Simulation summary

Task: estimate the r²SCAN result for CuAu3Zn4 (space group R-3m).
Answer: electron occupation of the 3d subshell per copper atom 9.8, mean energy of the filled copper 3d states measured from the Fermi level -3.13 eV, electron occupation of the 5d subshell per gold atom 9.8, mean energy of the filled gold 5d states measured from the Fermi level -5.30 eV, electron occupation of the 3d subshell per zinc atom 10 and mean energy of the filled zinc 3d states measured from the Fermi level -7.91 eV

Task: estimate the r²SCAN result for Co15 Fe2 Zr2 (space group R-3m).
Answer: electron occupation of the 4d subshell per zirconium atom 3.1, mean energy of the filled zirconium 4d states measured from the Fermi level -2.73 eV, electron occupation of the 3d subshell per iron atom 6.7, mean energy of the filled iron 3d states measured from the Fermi level -3.11 eV, electron occupation of the 3d subshell per cobalt atom 7.8 and mean energy of the filled cobalt 3d states measured from the Fermi level -2.87 eV

Q: What does r²SCAN give for Ag2 Co1 Cr2 S6 (space group C2/m)?
A: The electron occupation of the 3p subshell per sulfur atom is 4.6 and the mean energy of the filled sulfur 3p states measured from the Fermi level is -3.37 eV.

Q: What does r²SCAN give for YF3 (space group P63/m)?
A: The electron occupation of the 4d subshell per yttrium atom is 0.9, the yttrium 4d band centre (filled states only, valence band top at zero) is -2.21 eV, the electron occupation of the 2p subshell per fluorine atom is 5.6 and the fluorine 2p band centre (filled states only, valence band top at zero) is -1.33 eV.

Q: What does r²SCAN give for La3Pd2Ga3 (space group P-62m)?
A: The electron occupation of the 5d subshell per lanthanum atom is 2.1, the mean energy of the filled lanthanum 5d states measured from the Fermi level is -2.19 eV, the electron occupation of the 4f subshell per lanthanum atom is 0.2, the mean energy of the filled lanthanum 4f states measured from the Fermi level is -1.68 eV, the electron occupation of the 4d subshell per palladium atom is 9.2 and the mean energy of the filled palladium 4d states measured from the Fermi level is -3.42 eV.

Q: What does r²SCAN give for As12 Ca1 Ir4 (space group Im-3)?
A: The electron occupation of the 5d subshell per iridium atom is 7.8, the mean energy of the filled iridium 5d states measured from the Fermi level is -4.29 eV, the electron occupation of the 4s subshell per arsenic atom is 1.7, the mean energy of the filled arsenic 4s states measured from the Fermi level is -12.21 eV, the electron occupation of the 4p subshell per arsenic atom is 3.4 and the mean energy of the filled arsenic 4p states measured from the Fermi level is -4.78 eV.

Task: estimate the r2SCAN+rVV10 result for Au2 Bi2 Sr3 (space group C2/m).
Answer: electron occupation of the 5d subshell per gold atom 9.8, mean energy of the filled gold 5d states measured from the Fermi level -4.36 eV, electron occupation of the 6s subshell per bismuth atom 1.8, mean energy of the filled bismuth 6s states measured from the Fermi level -10.82 eV, electron occupation of the 6p subshell per bismuth atom 4.4 and mean energy of the filled bismuth 6p states measured from the Fermi level -2.11 eV

Q: What does r²SCAN give for K3 O3 Se1 V1 (space group P21/m)?
A: The electron occupation of the 4p subshell per selenium atom is 5.0 and the selenium 4p band centre (filled states only, valence band top at zero) is -0.76 eV.